Computed values

With r²SCAN + Landauer transport, we obtain for interstitial C at the asymmetric 86° grain boundary (8 -9 1 5)/(4 -3 -1 -15) in hcp Ru (site ranked 80 of 84 from the most stable by a learned potential, 0.97 solute atoms per nm²) (remark: this method missed its lab check on pure metals' clean boundaries) a solute-induced increase in specific grain boundary resistance of 0.041 fΩ m², an areal resistance of 0.855 fΩ m², a mean electron reflection probability for incidence from the (8 -9 1 5) grain of 55.5 %, a mean electron reflection probability for incidence from the (4 -3 -1 -15) grain of 61.2 % and a conductance per area from the Landauer formula of 0.6830 ×10¹⁵ S/m².
With r²SCAN + Landauer transport, we obtain for Al-site Ni in the Σ5 (310)/[001] symmetric tilt GB of RuAl with the CsCl structure (3.55 at/nm² of solute) (remark: this method missed its lab check on pure metals' clean boundaries; what a magnetic solute adds depends strongly on the functional; the functionals differ on the solute's moment; may not be converged) a solute-induced increase in specific grain boundary resistance of 0.15 fΩ m², an areal resistance of 2.54 fΩ m², an average electron reflection coefficient of 76.8 % and a conductance per area from the Landauer formula of 0.3023 ×10¹⁵ S/m².
With LAK + Landauer transport, we obtain for Ni-site Cu in the Σ5 (310)/[001] symmetric tilt GB of NiAl with the CsCl structure (1.29 at/nm² of solute) (remark: the same calculation in r2SCAN missed its lab check on pure metals' clean boundaries; may not be converged) a solute-induced increase in specific grain boundary resistance of 0.001 fΩ m², an areal resistance of 0.595 fΩ m², an average electron reflection coefficient of 37.3 % and a conductance per area from the Landauer formula of 0.6262 ×10¹⁵ S/m².
With r²SCAN + Landauer transport, we obtain for Cl at the Σ5 (310)[001] symmetric tilt grain boundary in bcc Mo (dopant on Mo site, 3.19 dopant atoms/nm²) (remark: this method missed its lab check on pure metals' clean boundaries; may not be converged) a solute-induced increase in specific grain boundary resistance of 0.226 fΩ m², an areal resistance of 0.894 fΩ m², an average electron reflection coefficient of 52.3 % and a conductance per area from the Landauer formula of 0.5849 ×10¹⁵ S/m².
With r²SCAN + Landauer transport, we obtain for Cl substituting for Ni at the (111) twin boundary in MnP-type NiSi (0.88 solute atoms per nm²) (remark: this method missed its lab check on pure metals' clean boundaries; may not be converged) a solute-induced increase in specific grain boundary resistance of 0.050 fΩ m², an areal resistance of 1.60 fΩ m², an average electron reflection coefficient of 49.6 % and a conductance per area from the Landauer formula of 0.3088 ×10¹⁵ S/m².
Calculations on S at the Σ17 (410)[001] symmetric tilt grain boundary in fcc Cu (dopant on Cu site, 1.26 dopant atoms/nm²) with LAK + Landauer transport (remark: the same calculation in r2SCAN missed its lab check on pure metals' clean boundaries; may not be converged) yield a solute-induced increase in specific grain boundary resistance of 0.16 fΩ m², an areal resistance of 0.294 fΩ m², an average electron reflection coefficient of 25.0 % and a conductance per area from the Landauer formula of 0.8500 ×10¹⁵ S/m².
With PBEsol + Landauer transport, we obtain for C substituting for Si at the (101) twin boundary in C54 TiSi2 (1.24 solute atoms per nm², with a the shortest axis and c the longest) (remark: the same calculation in r2SCAN missed its lab check on pure metals' clean boundaries; may not be converged) a solute-induced increase in specific grain boundary resistance of 0.029 fΩ m², an areal resistance of 0.999 fΩ m², an average electron reflection coefficient of 39.1 % and a conductance per area from the Landauer formula of 0.3916 ×10¹⁵ S/m².
Calculations on P at the Σ3 (111)[1-10] symmetric tilt grain boundary (coherent twin) in fcc Ir (substituting for Ir, 5.21 solute atoms per nm²) with PBEsol + SOC + Landauer transport (remark: the same calculation in r2SCAN missed its lab check on pure metals' clean boundaries; may not be converged) yield a solute-induced increase in specific grain boundary resistance of 0.505 fΩ m², an areal resistance of 0.643 fΩ m², an average electron reflection coefficient of 53.9 % and a conductance per area from the Landauer formula of 0.8380 ×10¹⁵ S/m².
Calculations on F at the symmetric Σ11 (113)[1-10] tilt GB in face-centered cubic Rh (dopant on Rh site, 8.35 dopant atoms/nm²) with r²SCAN + Landauer transport (remark: this method missed its lab check on pure metals' clean boundaries; the solute changed the boundary's structure) yield a solute-induced increase in specific grain boundary resistance of 0.416 fΩ m², an areal resistance of 0.610 fΩ m², an average electron reflection coefficient of 59.0 % and a conductance per area from the Landauer formula of 0.9670 ×10¹⁵ S/m².
With LAK + Landauer transport, we obtain for Σ11 (113)[1-10] symmetric tilt grain boundary of CaF2-structured CoSi2 with substitutional Ni on Co sites (2.13 at/nm² of solute) (remark: the same calculation in r2SCAN missed its lab check on pure metals' clean boundaries; the solute hardly binds there; the solute's site lies off the boundary plane; may not be converged) a solute-induced increase in specific grain boundary resistance of 0.24 fΩ m², an areal resistance of 2.30 fΩ m², an average electron reflection coefficient of 64.7 % and a conductance per area from the Landauer formula of 0.2811 ×10¹⁵ S/m².
With LAK + Landauer transport, we obtain for the (101)[010] symmetric tilt grain boundary in θ-CuAl2 doped with interstitial nitrogen (1.08 at/nm² of solute) (remark: the same calculation in r2SCAN missed its lab check on pure metals' clean boundaries; a lower structure of the clean boundary exists; may not be converged) a solute-induced increase in specific grain boundary resistance of 0.064 fΩ m², an areal resistance of 0.741 fΩ m², an average electron reflection coefficient of 41.5 % and a conductance per area from the Landauer formula of 0.5602 ×10¹⁵ S/m².